Computed values

Calculations on Nb4AsP3 in Cm with DFT (r2SCAN) yield an average distance from Nb to its 6 nearest neighbors of 2.565 Å.

Calculations on Zr2NbSb in Ama2, no. 40 with LAK (remark: doubtful: it includes the strain energy of another functional's geometry) yield an E_f of -0.3 eV per atom.